| crystal | symmetry | system | theory | remark | result |
|---|---|---|---|---|---|
| hexagonal MoP | P$\bar{6}$m2, #187 | vacancy-mediated migration of Zr, on Mo's site, paired with a vacancy of Mo | optB86b-vdW on r²SCAN geometries | not checked against measurements; a structure wasn't relaxed in its final electronic state; activation energies built on it missed their lab check | migration barrier within the (001) plane 3.99 eV; upper bound on the migration barrier for three-dimensional diffusion 5.41 eV; energy of the highest solute–vacancy exchange transition state above the lowest-energy solute–vacancy pair 3.05 eV |
| CHCHCHC/Ir(100) | - | - | r²SCAN+rVV10//rev-vdW-DF2 | the same calculation in rev-vdW-DF2 missed its lab check | formation energy referenced to gas-phase CH$_{4}$ and H$_{2}$ 3.43 eV |
| clean monoclinic WO$_{3}$(001) | - | reaction H2 → H* + H* (dissociative adsorption), 1.08 nm² cell | HSE06-D3(BJ)//r²SCAN+rVV10 | r2SCAN+rVV10 missed its lab check on barriers | E$_{a}$ from the adsorbed state 1.18 eV; transition-state energy relative to the separated reactants 1.00 eV; reverse barrier -0.04 eV; energetic span of the reaction path (largest rise from any state to a later one) 1.22 eV |
| initially bare cubic TaN(100), then modified (N replaced by 3 Cl: 1.3 per nm²) | - | recoil ejection of Cl from the surface, kick along the outward normal to the Cl atom, which has 1 Cl-Ta bond to the surface and is outermost, 0.77 nm² cell at 0 K, one trajectory after a recoil of 4.697 eV | r²SCAN molecular dynamics | the fragment may still share charge with the slab where its flight was stopped | upward displacement of the Cl atom at 10.39 fs 0.51 angstrom; upward displacement of the Cl atom at 23.03 fs 1.04 angstrom; upward displacement of the Cl atom at 38.27 fs 1.57 angstrom; upward displacement of the Cl atom at 55.11 fs 2.07 angstrom; upward displacement of the Cl atom at 71.95 fs 2.51 angstrom |
| SiH$_{3}$SiH$_{2}$–H bond-breaking step Si$_{2}$H$_{6}$* → SiH$_{3}$SiH$_{2}$* + H* on Si-terminated NbSi$_{2}$(10$\bar{1}$2) with 3.9 N(CH$_{3}$)$_{2}$ nm⁻² preadsorbed | - | 1.53 nm² cell | RPBE//rev-vdW-DF2 | not checked against measurements; the layer rearranges into a higher form than its reference, and a lower one may exist; an adsorbed state may be short-lived; the surface itself rearranges | energy of reaction with all species adsorbed separately -0.83 eV |
| CoCp2 adsorbed on fluorinated monoclinic ZrO2(-111), with 18.0 F per nm² | - | coverage 0.75 per nm², intact | RPBE-D3//r²SCAN+rVV10 | not checked against measurements; the gap nearly closes, so it's sensitive to the cell and method; the surface is metastable, as it has a lower form; a bond of the surface opens | energy of adsorption, negative when adsorption is favorable -1.45 eV |
| bulk bcc W without defects | - | pulled normal to (112) at 0 K with the lateral lattice held and no shear, in its smallest cell, which allows no slip, tension positive | r²SCAN | - | stress along the loading direction at 18% strain 46.2 GPa; stress along the loading direction at 21% strain 48.4 GPa; stress along the loading direction at 24% strain 49.9 GPa; stress along the loading direction at 27% strain 50.9 GPa; stress along the loading direction at 30% strain 51.4 GPa; stress along the loading direction at 33% strain 51.6 GPa |
| reaction Ti(CH3)2Cp2* → Ti(cyclo[CCHCHCHCH])(CH3)2(Cp)* + H* on Si-terminated C54-TiSi2(111) precovered with 3.9 N(CH3)2 per nm² | - | 1.82 nm² cell | r²SCAN+rVV10//rev-vdW-DF2 | the same calculation in rev-vdW-DF2 missed its lab check on clean surfaces' barriers; the surface itself rearranges; the layer rearranges into a higher form than its reference, and a lower one may exist; the search may have missed a lower arrangement of the layer; the barrier may be far too high, as the top wasn't joined to the reactant; no saddle, as the path falls straight to the products | forward barrier on the proposed reaction coordinate, measured from the adsorbed reactant 2.47 eV; highest energy on the proposed pathway, relative to the vapor-phase reactant 1.86 eV |
| gaseous ZnMe(OMe) | - | name: methoxo(methyl)zinc | binary-encounter-Bethe (BEB) theory on G0W0 levels//ωB97X-D3(BJ) | not checked against measurements | total EI cross section (70 eV) 10.9 Å²; total EI cross section (100 eV) 11.0 Å²; total EI cross section (200 eV) 9.37 Å²; total EI cross section (500 eV) 6.01 Å²; total EI cross section (1000 eV) 3.82 Å² |
| α-Al2O3 | R-3c | F on O's site next to La on Al's site, charge 0, spin 1/2, about C1 symmetry, nucleus: O with 4 Al at 1.86 to 1.98 Å, 1.9 Å from the atom with the most spin | HSE06 | this charge is never the stable one | a$_{iso}$(¹⁷O) -60.0 MHz; ¹⁷O dipolar hyperfine coupling T (A∥ = a$_{iso}$ + 2T) -4.28 MHz; C$_{Q}$(¹⁷O) 2.25 MHz; asymmetry of the EFG tensor 0.31; Voronoi spin population of the atom 0.037 electrons; integrated s spin density inside the atomic PAW sphere 0.006 electrons |
| amorphous indium aluminum oxide (In:Al = 2:1 in atomic ratio) with interstitial hydrogen | - | mean over sites | DD-PBE0 + transition-state theory with r²SCAN prefactors | a learned potential made the glass; not checked against measurements | common logarithm of the proton jump frequency in s⁻¹ from one O to another over the lowest barrier, charge state +1, at 100 °C 4.1; common logarithm of the proton jump frequency in s⁻¹ from one O to another over the lowest barrier, charge state +1, at 250 °C 6.5; common logarithm of the proton jump frequency in s⁻¹ from one O to another over the lowest barrier, charge state +1, at 400 °C 7.9 |
| fragmentation SiCl$_{2}$N(CH$_{3}$)$_{2}$(a) → N(CH$_{3}$)$_{2}$(a) + SiCl$_{2}$(a) on (210)-oriented HfSi with silicon termination (axis convention b < c < a) | - | - | harmonic transition-state theory on optB88-vdW//rev-vdW-DF2 | the same calculation in rev-vdW-DF2 missed its lab check on barriers | log10(k$_{f}$/s⁻¹) at 200 °C 6.4; log10(k$_{f}$/s⁻¹) at 300 °C 7.7; log10(k$_{f}$/s⁻¹) at 400 °C 8.6; lg(k$_{rev}$/s⁻¹) at 300 °C, site-normalised, unit coverages 9.1 |
| H–P bond scission of PH* to H* + P* over Rh(100) | - | - | optB88-vdW//rev-vdW-DF2 | the same calculation in rev-vdW-DF2 missed its lab check; the saddle is mainly another motion than the bond's breaking | activation energy from the adsorbed reactant 0.61 eV |
| polar orthorhombic (Pca21) HfO2 with Y on 12.5% of the cation sites, Ti on 6.25% of the cation sites and compensating vacancies on 3.12% of the O sites | - | stress-free, one quasi-random Hf26Y4Ti2O62 cell, uniform polarization reversal with oxygen crossing the cation planes, through Pbcm | HSE06 on r²SCAN+rVV10 geometries | the polar phase is strongly distorted | theoretical E$_{g}$ (at the transition state) 4.72 eV |
| short-circuited TiN(111)/Pca2_1-HfO$_{2}$(001)/TiN(111) heterostructure with each electrode terminated by its Ti plane | - | 8 cation planes thick, rock-salt TiN strained to fit the film, abrupt single-domain model, polarization counted from cubic fluorite, with 1/2 F added for each outermost cation at its top interface, at the bottom electrode | PBEsol with a finer k-mesh on r²SCAN+rVV10 geometries | the same calculation in r2SCAN+rVV10 missed its lab check; includes any change in the interface's bonding | change in electron barrier height on polarisation reversal (pointing away from the electrode minus towards it) -0.20 eV |
| a-Ga-Zn-O (cation ratio Ga:Zn = 5:1) | - | Ga atom (bonded to 5 O; 3.42 Å from the defect) at an O vacancy (charge +2; the missing O was bonded to 3 Ga; nearest metals Ga at 1.5 Å, Ga at 2.0 Å, Ga at 2.8 Å, Ga at 3.0 Å and Ga at 3.4 Å) | LAK on r²SCAN geometries | such values missed their lab check; a learned potential made the glass | C_Q(⁷¹Ga) 8.8 MHz |
| fluorinated β-Ga$_{2}$O$_{3}$(010), θ(F) = 11.6 nm⁻² | - | ligand transfer F* + SiH2Cl2 → Cl* + SiH2FCl, which hands Cl to a top Ga atom (originally bonded to 3 F and 2 O), 1.37 nm² cell | HSE06-D3(BJ)//r²SCAN+rVV10 | r2SCAN+rVV10 missed its lab check on barriers; a lower path may exist; a more strongly bound state lies off this path; the ligand ends on another atom; the surface is metastable, as it has a lower form | E$_{a}$,overall (largest rise from any state to a later one, incl. desorption) 0.13 eV |
| conversion of Cl$_{2}$ and SiH(SiH$_{3}$)$_{3}$ to HCl and SiCl(SiH$_{3}$)$_{3}$ in an aqueous medium | - | undissociated molecules at 1 mol/L in pure water, no explicit solvent | LC-ωPBE-D3(BJ)/SMD//B3LYP-D4 | checked against only a few measurements | free-energy change ΔG from reactants to products at 25 °C -275.2 kJ mol⁻¹ |
| c-BN | - | Mn substitutional on B, charge +2, spin 1, about Td symmetry, nucleus: B with 4 N at 1.55 to 1.56 Å, 5.13 Å from the atom with the most spin, mean of 12 alike | DD-PBE0 on HSE06 geometries | - | ¹¹B isotropic HFCC 0.27 MHz; b(¹¹B) (A∥ = a + 2b) 0.14 MHz; boron-11 quadrupole coupling constant (QCC) 0.18 MHz; Voronoi spin population of the atom 0.000 electrons |
| monoclinic HfO2 | P21/c | Lu on Hf's site next to Ti on Hf's site, charge +2, spin 3/2, about C1 symmetry | r²SCAN on HSE06 geometries | - | integrated spin density summed over all Hf sites -0.10 electrons; integrated spin density summed over all Lu sites 0.01 electrons; integrated spin density summed over all O sites 3.14 electrons; integrated spin density summed over all Ti sites -0.06 electrons |
| aqueous cleavage of the Si-O bond of SiF3-OAl(OH)3⁻ (a cluster model of a silicate of Al) by water | - | 3 further explicit waters, in pure water, an alternative to the lowest path found, associative path | ωB97M-V/SMD//B3LYP-D4 | this method missed its lab check; the metal has fewer neighbors than in many solids, so may react far more easily than its film; the metal may hold too few waters; forms with a further bridge, which can be much lower, were left out | Δ‡G at 25 °C (greatest increase from the reactants or any preceding local minimum) 53.1 kJ mol⁻¹ |
| intermediate in the gas-phase exchange of ligands between ReF$_{6}$ and Al(CH$_{3}$)$_{2}$Cl to give ReClF$_{5}$ and Al(CH$_{3}$)$_{2}$F | - | doublet, with both the old and the new bonds | ωB97M-V//ωB97X-D3(BJ) | not checked against measurements; strong spin-orbit coupling is left out | H(298 K) − ΣH(free reactants, 298 K) -30.0 kJ mol⁻¹ |
| wurtzite AlN | - | complex of a Si substitutional on Al and a Sc substitutional on Al, charge 0, spin 1/2, about C1 symmetry, nucleus: Al with 4 N at 1.87 to 1.90 Å, 5.32 Å from the atom with the most spin | PBEsol on HSE06 geometries | the isotropic part lacks core polarization | isotropic hyperfine parameter a for ²⁷Al 42.6 MHz; axial part b of the aluminum-27 hyperfine interaction (A∥ = A$_{iso}$ + 2b) 0.92 MHz |
| amorphous multicomponent oxide with In, Ga and Zn cations in a mole ratio of 4:1:1 | - | In atom (bonded to 5 O and 1 H; to 5 O without the defect; 1.99 Å from the defect) at an O vacancy with one H 3.5 Å away (charge -1; as H on metal; the missing O was bonded to 2 In and 1 Ga; the metals nearest to the vacant site are In at 1.7 Å, In at 1.8 Å, In at 2.1 Å, In at 3.0 Å and In at 3.6 Å) | HSE06 on r²SCAN geometries | such values missed their lab check, which had only other elements; a learned potential made the glass; it may ionize in a larger cell; metals trap two of the electrons, and in HSE06 such forms are almost never as stable as charge +1 | ¹¹⁵In quadrupole coupling C_Q (eQV_zz/h) -148 MHz |
| GaP (F-43m) with S on 6.25% of the P sites (1.5×10²¹ cm⁻³) | - | periodic array of neutral dopants, at the undoped r2SCAN lattice, no spin-orbit coupling | r²SCAN | the same calculation in HSE06 missed its lab check | theoretical Δ(E$_{C}$ − E$_{V}$) on doping for the host-like band edges 0.028 eV |
| PtAl | P213 | interstitial N next to a vacancy of Al | RPBE | not checked against measurements; a lower pair with a displaced host atom isn't counted; only metastable, as the same atoms are lower as a pair | formation energy relative to the most stable N site in the extreme Pt-rich limit, where a native defect has zero formation energy 0.49 eV; formation energy relative to the most stable N site in the extreme Al-rich limit, where a native defect has zero formation energy 3.27 eV; formation energy relative to the most stable N site, at the midpoint of the chemical potential range 1.50 eV |
| wurtzite ZnO | P63mc | K on Zn's site, charge 0, spin 1/2, about Cs symmetry, nucleus: Zn with 4 O at 1.96 to 1.99 Å, 3.34 Å from the atom with the most spin, mean of 2 alike | r²SCAN on HSE06 geometries | the sign means little, as η is near 1 | ⁶⁷Zn electric quadrupole coupling e²qQ/h 3.52 MHz |
| one adsorbed Cl atom on an Ag(110) substrate | - | - | transition-state theory on RPBE with r²SCAN+rVV10's prefactor | the same calculation in r2SCAN+rVV10 missed its lab check on barriers | k$_{hop}$,2 per path, second-easiest direction (T = 25 °C) 6.4e+08 s⁻¹; k$_{hop}$,2 per path, second-easiest direction (T = 100 °C) 2e+09 s⁻¹; k$_{hop}$,2 per path, second-easiest direction (T = 250 °C) 7.1e+09 s⁻¹ |
| Ge(100)-(2×1) with the dangling bond of every dimer atom saturated by one H | - | O atom (in OH; bonded to H, and to Ge of the surface) of reacted atomic O (turned into OH (with H from the slab, on Ge)), coverage 0.78 per nm² | r²SCAN on r²SCAN+rVV10 geometries | other products may be lower | ground-state partial charge on O from Bader analysis -1.24 e; Bader charge of O with the core hole (hole charge included) -0.76 e; adsorbate's uptake of Bader electrons in response to core ionisation (overstates the charge transfer) 0.33 |
| reaction Al(N(CH3)2)3* → Al(N(CH3)2)2* + N(CH3)2* on Al-terminated RuAl(100) precovered with 14.9 Al per nm² | - | 1.61 nm² cell | RPBE//rev-vdW-DF2 | the surface itself rearranges; the layer is metastable | activation energy from the adsorbed reactant 0.83 eV |
| tetragonal SrTiO3 | I4/mcm | Tc on Ti's site, charge +1, spin 1, about C1 symmetry, nucleus: O with 1 Ti at 1.90 Å, 1 Tc at 2.01 Å and 2 Sr at 2.71 to 2.75 Å, 2.01 Å from the atom with the most spin | HSE06 | some of the distortion may be the host's own | oxygen-17 hyperfine interaction tensor eigenvalue closest to zero -1.83 MHz; intermediate-magnitude principal value of the ¹⁷O hyperfine tensor -1.89 MHz; principal component of A(¹⁷O) with the largest absolute value 5.93 MHz; core spin-polarisation contribution to A$_{iso}$(¹⁷O) 3.32 MHz |
| clean In$_{0.5}$Ga$_{0.5}$As(110) surface | - | etch step *Ga + *AsH2 + HCl(g) → *Ga-Cl + AsH3(g) (HCl turning AsH2 into AsH3, with its Cl going to Ga; once the site has reacted with 2 HCl), 1.46 nm² cell | RPBE//r²SCAN+rVV10 | not checked against measurements; the alloy is an ordered stand-in | adsorption energy E$_{ads}$ before reaction (negative = exothermic) -0.06 eV; relative energy of the separated products (separated reactants = 0) -0.98 eV; energy of reaction from infinitely separated reactants to surface-bound products prior to desorption 0.15 eV |